Calculated properties

We ran HSE06 hybrid DFT on In3O8ScSr2 [Cm, No. 8] (remark: doubtful: it includes the strain energy of another functional's geometry) and found that its energy of mixing ΔE_mix (reference states: SrSc2O4 and SrIn2O4, both in space group Cmcm) is 8.001 meV atom⁻¹.